Calculated properties

WAlB MAB phase by r2SCAN => bulk modulus B 245 GPa
La4BiTe3 [I4/mmm, #139] by r2SCAN => shear modulus μ 27 GPa, Young's modulus E 71 GPa
reidite (ZrSiO4), (103) face by r2SCAN => specific surface energy 1.43 J/m2
Nb2Pd3Se8 [Pbam, #55], neutral selenium-site vacancy (V_Se), Se-rich by r2SCAN => formation energy 2.13 eV
ZrNb2Tc(114) [Immm, #71] by r2SCAN => work function φ 3.79 eV
ordered Mg0.25Hg0.5Cd0.25S [I-42m, #121] by HSE06 with spin-orbit coupling where it matters, averaged at 300 K, over all directions => direction-averaged hole mass from HSE06 0.97 m₀
BaCdSn3 [I4mm], (112) surface by r2SCAN (remark: on the Cd side of (112), O next to Ba and Cd, H to Ba and Sn) => r²SCAN co-adsorption energy of adjacent H2O fragments -0.35 eV
ordered BeSn0.5Si0.5P2 [I-4, #82] by r2SCAN+rVV10 => degree of elongation of the equilibrium particle shape 1.05, flatness of the Wulff construction 1, area-averaged γ of the equilibrium crystal shape (ECS) 1.28 J/m2, formation energy ΔEf for a 5 nm crystallite -0.180 eV per atom, {001} Wulff area fraction 2.9 %